Computed values

r2SCAN+rVV10 predicts that BMe3 adsorbed on bare cubic TaN(100), distorted (coverage 0.65 per nm², intact) (remark: the thin slab distorts; the surface is metastable, as it has a lower form) has a surface preparation energy (distortion to the adsorption geometry) of 0.14 eV, a ΔE_def of the adsorbate of 1.33 eV, an E_int between the deformed adsorbate and surface of -2.92 eV and a change in nonlocal dispersion energy on adsorption of -0.46 eV.
r2SCAN-D4/SMD//B3LYP-D4 predicts that aqueous Si–N bond cleavage in Si(NHSiH3)(NH2)2-NH2 (Si3N4 cluster model) by H2O with the assistance of H3PO4 (3 additional explicit water molecules, 1 M etchant, associative mechanism) (remark: this method missed its lab check) has a G(reactant complex) − G(separated reactants) at 25 °C of -19.9 kJ mol⁻¹, an activation free energy from the separated reactants to the first transition state (Si–O bond formation) at 25 °C of 5.7 kJ mol⁻¹, a relative free energy ΔG of the adduct IM1 at 25 °C (separated reactants taken as zero) of -26.9 kJ mol⁻¹, a second-intermediate free energy referenced to the free reactants (adduct, 25 °C) of -71.4 kJ mol⁻¹, a free energy at 25 °C of the third activated complex (cleavage of the Si-N bond) with the separated reactants taken as zero of -42.7 kJ mol⁻¹ and a free energy of the product complex with respect to the isolated reactants at 25 °C of -85.7 kJ mol⁻¹.
r²SCAN predicts that an O atom (bonded to 3 In and 1 Ga; to 2 In and 1 Ga without the defect; 3.07 Å from the defect) at an O vacancy holding one H (charge +1; as H on metal; the missing O was bonded to 1 In and 2 Ga; nearest metals Ga at 1.8 Å, Ga at 2.2 Å, In at 2.5 Å, Ga at 2.8 Å and In at 3.6 Å) in amorphous In-Ga oxide (In:Ga = 1:1) (remark: not checked against measurements; a learned potential made the glass; without the cell's charged background, about 0.2 eV higher per unit of positive charge; with the core hole its sign may differ) has an initial-state chemical shift of the O 1s binding energy from its mean in the defect-free film of 0.07 eV and an initial-state ΔBE(O 1s) vs. the same atom without the defect of 0.13 eV.
HSE06 (partly with r2SCAN force constants) + T-matrix and Boltzmann transport gives boron incorporated on the zinc sublattice in rhombohedral ZnInGaO4 (space group No. 160) (ordered model, charge +1, no free-carrier scattering, 1e20 defects/cm³, averaged over directions) (remark: the same calculation in r2SCAN missed its lab check on dopants that give free carriers; the defect's scattering is probably a little low; the real, disordered material conducts heat much less well) a lattice thermal conductivity κL at 300 K for a boundary mean free path of 20 nm of 4.72 W m-1 K-1, a lattice thermal conductivity κL at 300 K for a boundary mean free path of 100 nm of 7.66 W m-1 K-1 and a lattice thermal conductivity κL at 300 K for a boundary mean free path of 1000 nm of 12.6 W m-1 K-1.
LDA gives GaN (wurtzite), Sc content 16.7% of all cation sites, Sc in alternate (0001) layers only (monodomain state, Ga40Sc8N48 cell at its equilibrium lattice parameters) (remark: not checked against measurements) a C11 of 322 GPa, a C12 of 139 GPa, a C13 of 117 GPa, a C33 of 324 GPa and a C44 of 80 GPa.
ωB97M-V/C-PCM//B3LYP-D4 predicts that the Si-Br cleavage reaction between the HF2⁻ anion and halogen-etched silicon in aqueous media (cluster model: Si(SiH3)3-Br) (3 additional explicit water molecules, 1 M etchant, associative mechanism) (remark: this method missed its lab check; no saddle was found, so a constrained structure stands in for it) has an activation free energy from the separated reactants to the first transition state (Si–F bond formation) at 25 °C of 35.3 kJ mol⁻¹ and a ΔG‡(TS2) with respect to the separated reactants for Si–Br bond scission at 25 °C of 21.8 kJ mol⁻¹.
HISS gives an O vacancy in the near-interface region of crystalline monoclinic HfO2(001) on amorphous SiO2 (interface 1 + 2.5 Å into m-HfO2, 4 hafnium neighbours) (remark: one site in one model; the same calculation in HSE06 missed its lab check) a U_eff (q = +1) of -0.11 eV, a U_eff (q = 0) of 1.75 eV and a U_eff (q = -1) of 0.46 eV.
r²SCAN predicts that As migration by the interstitial mechanism in diamond-cubic Ge (space group Fd-3m) (path: the lowest for long-range travel, charge +1) (remark: a rival form or path lies close; this method missed its lab check) has a minimum eigenvalue of ΔPij = Pij(saddle) − ⟨Pij(ground state)⟩, averaged over orientations, P being the elastic dipole tensor (positive for expansion) of -10.1 eV, an intermediate principal value of the saddle-point elastic dipole tensor relative to the orientation-averaged ground state (positive = expansive) of -0.9 eV and a largest principal value of the saddle-point elastic dipole tensor relative to the orientationally averaged ground-state dipole tensor (positive for lattice expansion) of 7.0 eV.